Calculated properties

compound, system, theory, remark, result
Ru(dmbd)(CO)2(g) + H2S(g) → RuH(dmbd)(SH)(CO)2(g) (oxidative addition), "dmbd: 2,3-dimethylbutadiene", transition-state theory with Eckart tunneling on r2SCAN-D4//ωB97X-D3(BJ), "the same calculation in ωB97M-V missed its lab check on rates; overstated, as the saddle lies below the reactants; may be far slower at low pressure", decadic logarithm of the reaction rate constant in cm³ per molecule per second at 100 °C in the high-pressure limit -9.6; decadic logarithm of the reaction rate constant in cm³ per molecule per second at 200 °C in the high-pressure limit -10.3; decadic logarithm of the reaction rate constant in cm³ per molecule per second at 300 °C in the high-pressure limit -10.9; decadic logarithm of the reaction rate constant in cm³ per molecule per second at 400 °C in the high-pressure limit -11.3
reaction of SiH2I2 with (CH3)3CNH2 to form SiHI2NHC(CH3)3 and H2 in the gas phase, -, transition-state theory with Eckart tunneling on PW6B95-D3(BJ)//ωB97X-D3(BJ), the same calculation in ωB97M-V missed its lab check on rates, decadic logarithm of the reaction rate constant in cm³ per molecule per second at 100 °C in the high-pressure limit -33.0; decadic logarithm of the reaction rate constant in cm³ per molecule per second at 200 °C in the high-pressure limit -29.6; decadic logarithm of the reaction rate constant in cm³ per molecule per second at 300 °C in the high-pressure limit -27.2; decadic logarithm of the reaction rate constant in cm³ per molecule per second at 400 °C in the high-pressure limit -25.5
gas-phase protolysis WH2Cp2 + HN(CH3)2 → WH(N(CH3)2)Cp2 + H2, -, transition-state theory with Eckart tunneling on PW6B95-D3(BJ)//ωB97X-D3(BJ), the same calculation in ωB97M-V missed its lab check on rates, decadic logarithm of the reaction rate constant in cm³ per molecule per second at 100 °C in the high-pressure limit -52.1; decadic logarithm of the reaction rate constant in cm³ per molecule per second at 200 °C in the high-pressure limit -44.2; decadic logarithm of the reaction rate constant in cm³ per molecule per second at 300 °C in the high-pressure limit -39.1; decadic logarithm of the reaction rate constant in cm³ per molecule per second at 400 °C in the high-pressure limit -35.4
homogeneous gas reaction of Pt(CH3)2(CO) with N2O yielding PtO(CH3)2(CO) and N2 by transfer of an oxygen atom, -, transition-state theory with Eckart tunneling on ωB97M-V//ωB97X-D3(BJ), this method missed its lab check on rates; a lower saddle may exist; a far lower saddle may exist, decadic logarithm of the reaction rate constant in cm³ per molecule per second at 100 °C in the high-pressure limit -32.4; decadic logarithm of the reaction rate constant in cm³ per molecule per second at 200 °C in the high-pressure limit -28.3; decadic logarithm of the reaction rate constant in cm³ per molecule per second at 300 °C in the high-pressure limit -25.6; decadic logarithm of the reaction rate constant in cm³ per molecule per second at 400 °C in the high-pressure limit -23.6
reaction of BBr2Cl with HCl to form BBrCl2 and HBr in the gas phase, -, transition-state theory with Eckart tunneling on PW6B95-D3(BJ)//ωB97X-D3(BJ), the same calculation in ωB97M-V missed its lab check on rates, decadic logarithm of the reaction rate constant in cm³ per molecule per second at 100 °C in the high-pressure limit -24.5; decadic logarithm of the reaction rate constant in cm³ per molecule per second at 200 °C in the high-pressure limit -22.1; decadic logarithm of the reaction rate constant in cm³ per molecule per second at 300 °C in the high-pressure limit -20.4; decadic logarithm of the reaction rate constant in cm³ per molecule per second at 400 °C in the high-pressure limit -19.3
gas-phase reaction Hf(MeCp)2(CH3)2 + Si(OH)2(OSiH3)2 → Hf(OSi(OH)(OSiH3)2)(MeCp)2(CH3) + CH4, second reactant: a molecular model of a geminal silanol; surface modeled: silica, transition-state theory with Eckart tunneling on r2SCAN-D4//ωB97X-D3(BJ), "not checked against measurements; overstated, as the saddle lies below the reactants", decadic logarithm of the reaction rate constant in cm³ per molecule per second at 100 °C in the high-pressure limit -17.9; decadic logarithm of the reaction rate constant in cm³ per molecule per second at 200 °C in the high-pressure limit -18.0; decadic logarithm of the reaction rate constant in cm³ per molecule per second at 300 °C in the high-pressure limit -18.1; decadic logarithm of the reaction rate constant in cm³ per molecule per second at 400 °C in the high-pressure limit -18.1
gas-phase oxidative addition WCp2 + H2O → WHCp2(OH), -, transition-state theory with Eckart tunneling on PBE0-D3(BJ)//ωB97X-D3(BJ), "the same calculation in ωB97M-V missed its lab check on rates; needs a change of spin, so may be far slower; another path, which needs no crossing of spins, may set the rate; may be far slower at low pressure; strong spin-orbit coupling is left out", "log10 k (k in cm³ molecule⁻¹ s⁻¹, 100 °C, singlet path, high-pressure limit) -16.9; log10 k (k in cm³ molecule⁻¹ s⁻¹, 200 °C, singlet path, high-pressure limit) -16.3; log10 k (k in cm³ molecule⁻¹ s⁻¹, 300 °C, singlet path, high-pressure limit) -15.8; log10 k (k in cm³ molecule⁻¹ s⁻¹, 400 °C, singlet path, high-pressure limit) -15.4"
reaction of GeH3I with HI to form GeH2I2 and H2 in the gas phase, -, transition-state theory with Eckart tunneling on CCSD(T)//ωB97X-D3(BJ), "the same calculation in ωB97M-V missed its lab check on rates; its basis overbinds saddles with such heavy atoms, so the barrier is probably too low", decadic logarithm of the reaction rate constant in cm³ per molecule per second at 100 °C in the high-pressure limit -35.1; decadic logarithm of the reaction rate constant in cm³ per molecule per second at 200 °C in the high-pressure limit -30.3; decadic logarithm of the reaction rate constant in cm³ per molecule per second at 300 °C in the high-pressure limit -27.2; decadic logarithm of the reaction rate constant in cm³ per molecule per second at 400 °C in the high-pressure limit -25.0
gas-phase ligand exchange PtH2(MeCp)(CH3) + BH3 → PtH3(MeCp) + BH2CH3, -, transition-state theory with Eckart tunneling on r2SCAN-D4//ωB97X-D3(BJ), not checked against measurements, decadic logarithm of the reaction rate constant in cm³ per molecule per second at 100 °C in the high-pressure limit -19.8; decadic logarithm of the reaction rate constant in cm³ per molecule per second at 200 °C in the high-pressure limit -18.4; decadic logarithm of the reaction rate constant in cm³ per molecule per second at 300 °C in the high-pressure limit -17.5; decadic logarithm of the reaction rate constant in cm³ per molecule per second at 400 °C in the high-pressure limit -16.8
homogeneous gas reaction of Pt(PF3)3 with N2O yielding PtO(PF3)3 and N2 by transfer of an oxygen atom, -, transition-state theory with Eckart tunneling on r2SCAN-D4//ωB97X-D3(BJ), "the same calculation in ωB97M-V missed its lab check on rates; needs a change of spin, so may be far slower; a path in another spin may be far faster; strong spin-orbit coupling is left out; a far lower saddle may exist", log10 of the high-pressure rate constant k_∞ (cm³ molecule⁻¹ s⁻¹) on the triplet potential energy surface at T = 100 °C -45.4; log10 of the high-pressure rate constant k_∞ (cm³ molecule⁻¹ s⁻¹) on the triplet potential energy surface at T = 200 °C -38.5; log10 of the high-pressure rate constant k_∞ (cm³ molecule⁻¹ s⁻¹) on the triplet potential energy surface at T = 300 °C -34.0; log10 of the high-pressure rate constant k_∞ (cm³ molecule⁻¹ s⁻¹) on the triplet potential energy surface at T = 400 °C -30.8
reaction of Ti(CH3O)3Cl with CH3OH to form Ti(CH3O)4 and HCl in the gas phase, -, transition-state theory with Eckart tunneling on r2SCAN-D4//ωB97X-D3(BJ), the same calculation in ωB97M-V missed its lab check on rates, decadic logarithm of the reaction rate constant in cm³ per molecule per second at 100 °C in the high-pressure limit -14.9; decadic logarithm of the reaction rate constant in cm³ per molecule per second at 200 °C in the high-pressure limit -14.4; decadic logarithm of the reaction rate constant in cm³ per molecule per second at 300 °C in the high-pressure limit -14.3; decadic logarithm of the reaction rate constant in cm³ per molecule per second at 400 °C in the high-pressure limit -14.3
gas-phase reaction of IrCl3 with SiH2Cl2 giving the oxidative-addition product IrH(SiHCl2)Cl3, -, transition-state theory with Eckart tunneling on r2SCAN-D4//ωB97X-D3(BJ), "the same calculation in ωB97M-V missed its lab check on rates; overstated, as the saddle lies below the reactants; may be far slower at low pressure; another path may be far faster; strong spin-orbit coupling is left out", decadic logarithm of the reaction rate constant in cm³ per molecule per second at 100 °C in the high-pressure limit -11.5; decadic logarithm of the reaction rate constant in cm³ per molecule per second at 200 °C in the high-pressure limit -12.3; decadic logarithm of the reaction rate constant in cm³ per molecule per second at 300 °C in the high-pressure limit -12.8; decadic logarithm of the reaction rate constant in cm³ per molecule per second at 400 °C in the high-pressure limit -13.1
reaction of MoCl4 with CH3CH2OH to form Mo(CH3CH2O)Cl3 and HCl in the gas phase, -, transition-state theory with Eckart tunneling on r2SCAN-D4//ωB97X-D3(BJ), "the same calculation in ωB97M-V missed its lab check on rates; overstated, as the saddle lies below the reactants", decadic logarithm of the reaction rate constant in cm³ per molecule per second at 100 °C in the high-pressure limit -12.8; decadic logarithm of the reaction rate constant in cm³ per molecule per second at 200 °C in the high-pressure limit -13.1; decadic logarithm of the reaction rate constant in cm³ per molecule per second at 300 °C in the high-pressure limit -13.2; decadic logarithm of the reaction rate constant in cm³ per molecule per second at 400 °C in the high-pressure limit -13.3
gas-phase ligand exchange between SnHCl and SiH4 to form SnH2 and SiH3Cl, -, transition-state theory with Eckart tunneling on ωB97M-V//ωB97X-D3(BJ), not checked against measurements, decadic logarithm of the reaction rate constant in cm³ per molecule per second at 100 °C in the high-pressure limit -23.2; decadic logarithm of the reaction rate constant in cm³ per molecule per second at 200 °C in the high-pressure limit -21.0; decadic logarithm of the reaction rate constant in cm³ per molecule per second at 300 °C in the high-pressure limit -19.5; decadic logarithm of the reaction rate constant in cm³ per molecule per second at 400 °C in the high-pressure limit -18.5
the gas-phase ligand exchange AlH(CH3)2 + SiCl(CH3)3 → AlH(CH3)Cl + Si(CH3)4, -, transition-state theory with Eckart tunneling on r2SCAN-D4//ωB97X-D3(BJ), not checked against measurements, decadic logarithm of the reaction rate constant in cm³ per molecule per second at 100 °C in the high-pressure limit -27.0; decadic logarithm of the reaction rate constant in cm³ per molecule per second at 200 °C in the high-pressure limit -24.6; decadic logarithm of the reaction rate constant in cm³ per molecule per second at 300 °C in the high-pressure limit -23.0; decadic logarithm of the reaction rate constant in cm³ per molecule per second at 400 °C in the high-pressure limit -21.8
the gas-phase silylation TaBr5 + Si2Cl6 → Ta(SiCl3)Br4 + SiBrCl3, -, transition-state theory with Eckart tunneling on r2SCAN-D4//ωB97X-D3(BJ), not checked against measurements, decadic logarithm of the reaction rate constant in cm³ per molecule per second at 100 °C in the high-pressure limit -42.8; decadic logarithm of the reaction rate constant in cm³ per molecule per second at 200 °C in the high-pressure limit -37.2; decadic logarithm of the reaction rate constant in cm³ per molecule per second at 300 °C in the high-pressure limit -33.5; decadic logarithm of the reaction rate constant in cm³ per molecule per second at 400 °C in the high-pressure limit -30.9
abstraction reaction GeCl2 + SiCl3 → GeCl + SiCl4 in the gas phase, -, transition-state theory with Eckart tunneling on CCSD(T)//ωB97X-D3(BJ), "this method's rates of abstraction were about tenfold off measurements; overstated, as the saddle lies below the reactants; its basis overbinds saddles with such heavy atoms, so the barrier is probably too low", decadic logarithm of the reaction rate constant in cm³ per molecule per second at 100 °C in the high-pressure limit -12.1; decadic logarithm of the reaction rate constant in cm³ per molecule per second at 200 °C in the high-pressure limit -12.7; decadic logarithm of the reaction rate constant in cm³ per molecule per second at 300 °C in the high-pressure limit -13.1; decadic logarithm of the reaction rate constant in cm³ per molecule per second at 400 °C in the high-pressure limit -13.4
gas-phase reaction of RhCl3 with GeH4 giving the oxidative-addition product RhH(GeH3)Cl3, -, transition-state theory with Eckart tunneling on ωB97M-V//ωB97X-D3(BJ), "this method missed its lab check on rates; a ground state's spin is unsure; part of the path wasn't followed, so the barrier may be higher; overstated, as the saddle lies below the reactants; may be far slower at low pressure", decadic logarithm of the reaction rate constant in cm³ per molecule per second at 100 °C in the high-pressure limit -9.7; decadic logarithm of the reaction rate constant in cm³ per molecule per second at 200 °C in the high-pressure limit -10.2; decadic logarithm of the reaction rate constant in cm³ per molecule per second at 300 °C in the high-pressure limit -10.7; decadic logarithm of the reaction rate constant in cm³ per molecule per second at 400 °C in the high-pressure limit -11.0
protolysis reaction TiF4(g) + CH3C(O)OH(g) → Ti(CH3C(O)O)F3(g) + HF(g), -, transition-state theory with Eckart tunneling on PBE0-D3(BJ)//ωB97X-D3(BJ), the same calculation in ωB97M-V missed its lab check on rates, decadic logarithm of the reaction rate constant in cm³ per molecule per second at 100 °C in the high-pressure limit -17.6; decadic logarithm of the reaction rate constant in cm³ per molecule per second at 200 °C in the high-pressure limit -16.8; decadic logarithm of the reaction rate constant in cm³ per molecule per second at 300 °C in the high-pressure limit -16.3; decadic logarithm of the reaction rate constant in cm³ per molecule per second at 400 °C in the high-pressure limit -16.0
gas-phase silylation Hf(N(CH3)2)3Cp + SiH4 → Hf(N(CH3)2)2(SiH3)Cp + HN(CH3)2, -, transition-state theory with Eckart tunneling on PW6B95-D3(BJ)//ωB97X-D3(BJ), not checked against measurements, decadic logarithm of the reaction rate constant in cm³ per molecule per second at 100 °C in the high-pressure limit -30.0; decadic logarithm of the reaction rate constant in cm³ per molecule per second at 200 °C in the high-pressure limit -26.6; decadic logarithm of the reaction rate constant in cm³ per molecule per second at 300 °C in the high-pressure limit -24.3; decadic logarithm of the reaction rate constant in cm³ per molecule per second at 400 °C in the high-pressure limit -22.7
reaction of BBr3 with CH3CH(CH3)OH to form BBr2OCH(CH3)2 and HBr in the gas phase, -, transition-state theory with Eckart tunneling on ωB97M-V//ωB97X-D3(BJ), this method missed its lab check on rates, decadic logarithm of the reaction rate constant in cm³ per molecule per second at 100 °C in the high-pressure limit -15.4; decadic logarithm of the reaction rate constant in cm³ per molecule per second at 200 °C in the high-pressure limit -15.3; decadic logarithm of the reaction rate constant in cm³ per molecule per second at 300 °C in the high-pressure limit -15.3; decadic logarithm of the reaction rate constant in cm³ per molecule per second at 400 °C in the high-pressure limit -15.3
gas-phase silylation reaction SiBr4 + Si2Cl6 → SiBr3SiCl3 + SiBrCl3, -, transition-state theory with Eckart tunneling on PW6B95-D3(BJ)//ωB97X-D3(BJ), not checked against measurements, decadic logarithm of the reaction rate constant in cm³ per molecule per second at 100 °C in the high-pressure limit -57.5; decadic logarithm of the reaction rate constant in cm³ per molecule per second at 200 °C in the high-pressure limit -48.6; decadic logarithm of the reaction rate constant in cm³ per molecule per second at 300 °C in the high-pressure limit -42.8; decadic logarithm of the reaction rate constant in cm³ per molecule per second at 400 °C in the high-pressure limit -38.7
gas-phase reaction Hf(CH3)2Cp2 + SiCl(OSiH3)3 → Hf(CH3)2CpCl + Si(OSiH3)3(cyclo[CHCHCHCHCH]), second reactant: a molecular model of a chloride; surface modeled: silica, transition-state theory with Eckart tunneling on ωB97M-V//ωB97X-D3(BJ), not checked against measurements, decadic logarithm of the reaction rate constant in cm³ per molecule per second at 100 °C in the high-pressure limit -38.5; decadic logarithm of the reaction rate constant in cm³ per molecule per second at 200 °C in the high-pressure limit -34.1; decadic logarithm of the reaction rate constant in cm³ per molecule per second at 300 °C in the high-pressure limit -31.1; decadic logarithm of the reaction rate constant in cm³ per molecule per second at 400 °C in the high-pressure limit -29.1
"gas-phase oxidative addition of HF to the acetylacetonate complex Rh(C2H4)2(acac), yielding the fluorine-bearing product RhH(C2H4)2(acac)F", acac: acetylacetonate, transition-state theory with Eckart tunneling on ωB97M-V//ωB97X-D3(BJ), this method missed its lab check on rates; may be far slower at low pressure, decadic logarithm of the reaction rate constant in cm³ per molecule per second at 100 °C in the high-pressure limit -34.6; decadic logarithm of the reaction rate constant in cm³ per molecule per second at 200 °C in the high-pressure limit -30.0; decadic logarithm of the reaction rate constant in cm³ per molecule per second at 300 °C in the high-pressure limit -27.0; decadic logarithm of the reaction rate constant in cm³ per molecule per second at 400 °C in the high-pressure limit -24.8